First-principles data

According to DFT-HSE06, KWF5 [C2/c] has a calculated band gap of 2.6 eV.